Simulation summary

hexagonal Re₂Ti₃Ge₃ [P6₃/mcm] was studied in GGA-PBEsol, where its slope of wavenumber versus pressure for the highest mode at the Brillouin zone centre equals 3.35 cm⁻¹ per GPa, its mode Grüneisen parameter of the highest-frequency zone-center phonon equals 1.89, its pressure coefficient of the highest-frequency Raman mode equals 3.11 cm⁻¹ per GPa, its smallest zone-centre mode Grüneisen parameter γi (ω > 50 cm⁻¹) equals 0.13, its bulk modulus from hydrostatic compression equals 193 GPa and its highest Γ-point phonon frequency without LO–TO splitting equals 341 1/cm.
rhombohedral Sc₄Ba₃O₉ [R-3] was studied in r2SCAN meta-GGA, where its slope of wavenumber versus pressure for the highest mode at the Brillouin zone centre equals 7.78 cm⁻¹ per GPa, its mode Grüneisen parameter of the highest-frequency zone-center phonon equals 1.41, its dω/dP of the highest-frequency Raman mode equals 6.50 cm⁻¹ per GPa, its smallest zone-centre mode Grüneisen parameter γi (ω > 50 cm⁻¹) equals 0.22, its bulk modulus from hydrostatic compression equals 132 GPa and its highest Γ-point phonon frequency without LO–TO splitting equals 724 1/cm.
Within r2SCAN+rVV10, tetragonal SnMgAs₂ [P-4m2] is found to have a slope of wavenumber versus pressure for the highest mode at the Brillouin zone centre of 8.07 cm⁻¹ per GPa, a mode Grüneisen parameter of the highest-frequency zone-center phonon of 1.47, a pressure coefficient of the highest-frequency Raman mode of 8.07 cm⁻¹ per GPa, a smallest zone-centre mode Grüneisen parameter γi (ω > 50 cm⁻¹) of -2.38, a bulk modulus from hydrostatic compression of 56 GPa and a highest Γ-point phonon frequency without LO–TO splitting of 304 1/cm.
Within r2SCAN meta-GGA, orthorhombic Ca₂Tl₂O₅ [Cmcm] is found to have a slope of wavenumber versus pressure for the highest mode at the Brillouin zone centre of 6.41 cm⁻¹ per GPa, a mode Grüneisen parameter of the highest-frequency zone-center phonon of 1.47, a pressure coefficient of the highest-frequency Raman mode of 6.41 cm⁻¹ per GPa, a smallest zone-centre mode Grüneisen parameter γi (ω > 50 cm⁻¹) of 0.55, a bulk modulus from hydrostatic compression of 119 GPa and a highest Γ-point phonon frequency without LO–TO splitting of 520 1/cm.
hexagonal SnMgTe₂ [P6₃mc] was studied in r2SCAN+rVV10, where its slope of wavenumber versus pressure for the highest mode at the Brillouin zone centre equals 5.84 cm⁻¹ per GPa, its mode Grüneisen parameter of the highest-frequency zone-center phonon equals 1.16, its pressure coefficient of the highest-frequency Raman mode equals 6.09 cm⁻¹ per GPa, its smallest zone-centre mode Grüneisen parameter γi (ω > 50 cm⁻¹) equals 1.16, its bulk modulus from hydrostatic compression equals 48 GPa and its highest Γ-point phonon frequency without LO–TO splitting equals 240 1/cm.